At the DFT-HSE06 level, a (010) slab of CaLaCuTe3 in #11 (6.4 Å thick) shows a mean distance to the nearest neighbour of 2.817 Å, a distance between the film's outermost nuclei of 5.623 Å and a shortest distance between two atoms of 2.545 Å.
According to DFT-r2SCAN, the (010) surface of Co2Pt6Ni in Fmmm (5.6 Å film) has a mean distance to the nearest neighbour of 2.594 Å, a distance between the film's outermost nuclei of 3.534 Å and a shortest distance between two atoms of 2.587 Å.